compound, case, functional, remark, initial-state contribution to the defect-induced N 1s binding-energy shift ΔEB of an individual atom 3.2 Å from the defect center (algebraically higher of 2 distinct shifts at that distance) [eV], defect-induced initial-state N 1s binding-energy shift for one atom 3.3 Å from the defect center (3rd highest value among 3 site types at that distance) [eV], "defect-induced chemical shift of the nitrogen 1s binding energy (initial state, one atom, 2nd highest value among 3 environments at 3.3 Å from the defect centre) [eV]", initial-state N 1s BE shift due to the defect for the atom with the highest of 3 distinct values 3.3 Å from its center [eV], "Si 2p ΔBE due to the defect (initial state, single atom, r = 3.3 Å from the defect centre) [eV]", initial-state N 1s BE shift due to the defect for the atom with the lower of 2 distinct values 3.4 Å from its center [eV]
Si3N4 on the polar faces of Al0.25Ga0.75N, "N dangling bond (backed by two Si and one Al) with Se in place of the N (charge +2; 1.4 Å into the amorphous Si3N4 from the interface at the metal face (0001) of Al0.25Ga0.75N; nearest its centre are Se at 0.0 Å, Si at 2.3 Å and Si at 2.3 Å) in a stack", PBEsol on HSE06 geometries, atoms' shifts narrowly missed their lab check; one small model of the interface; includes a wider rearrangement of the stack; its carriers may lie in a trap of the stack's own; a bond of the stack has broken, 0.71, 0.59, 1.01, 1.13, 0.71, 0.63